Calculated properties

- zinc-blende ZnTe, Si atom occupying a Te lattice site (Si<sub>Te</sub>): DD-RSH-CAM (remark: spin-orbit coupling matters here, and is left out) transition level above valence band (0/-1) 0.70 eV, transition level below conduction band (0/-1) 2.10 eV, transition level above valence band (-1/-2) 1.40 eV, transition level below conduction band (-1/-2) 1.41 eV
- structurally distorted (100)-oriented cubic TaN with a bare surface, F atom (bonded to Ta of the surface; one of 3 alike) of reacted ClF3 (split into Cl (on Ta) and 3 × F (on Ta)), 0.65 nm⁻² coverage: RPBE ΔSCF on r2SCAN+rVV10 geometries (remark: not checked against measurements; the thin slab distorts; the surface is metastable, as it has a lower form; the slab is probably too thin, so it may be 0.4 eV off; other products may be lower) core-level F 1s binding-energy shift (relative to F bonded to Cl in gaseous ClF3, the mean over its unlike such atoms, after adding the adsorbate-free surface's work function) -5.58 eV
- hydroxylated α-quartz SiO<sub>2</sub>(0001) with 9.7 geminal silanols per nm², after adsorption of 4.2 HF per nm², removal of one surface atom as SiF4(g), in-plane supercell area: 1.44 nm2: r2SCAN+rVV10 (remark: not checked against measurements; a rebuilt layer, which a real surface needn't reach; an upper bound) removal energy (at the easiest site found, with any ligands taken from the surface) 3.58 eV
- the reaction NH2* + O* → NH* + OH* on Ni/Si-terminated NiSi(111): rev-vdW-DF2 (remark: this method missed its lab check; no saddle was found on the path) energy of the proposed path's top above the separately adsorbed reactants 0.61 eV
- clean W(110) surface, reaction [C2H3O2]* + Mo(C6H6)2 → [C2H3O2]Mo(C6H6)* + C6H6 at a full inhibitor layer of acetic acid (bound by AcOH → C2H3O2* + ½ H2; 7.4 per nm²), 1.48 nm² periodic slab model: rev-vdW-DF2//r2SCAN+rVV10 (remark: not checked against measurements; a lower path may exist; a structure isn't fully relaxed; from a constrained structure, not a true saddle) transition-state energy (relative to the separated reactants) 2.27 eV
- the gas-phase ion-pair formation e⁻ + InMeBr → InMe⁺ + Br⁻ + e⁻: ωB97M-V//ωB97X-D3(BJ) (remark: not checked against measurements) thermochemical threshold energy at 0 K 6.37 eV
- H<sub>2</sub>Se adsorption complex on clean Mo(110), non-dissociative adsorption, θ = 0.89 nm⁻²: r2SCAN+rVV10 (remark: this method missed its lab check; at best metastable, as a reacted form is lower in r2SCAN+rVV10) adsorption energy (negative if bound) -1.20 eV
- S-site OH substitutional in a freestanding trigonal-prismatic (2H) MoS<sub>2</sub> monolayer: r2SCAN+rVV10 (remark: such values missed their lab check) transition level above valence band (+1/0) 1.27 eV, transition level below conduction band (+1/0) 0.50 eV, transition level relative to the vacuum level (+1/0) -4.89 eV